First-principles data

| Formula | Symmetry | Functional | Remark | Result |
|---|---|---|---|---|
| iodine(V) fluoride | Cmc2_1 | GLLB-SC | doubtful | directionally averaged hole effective mass (harmonic mean) 1.875 m_e |
| Sc2Rh4Zn2B | I4/mmm | HSE06 hybrid DFT | - | electronic density of states near the Fermi level (within about 0.2 eV) 0.344 states/eV per atom |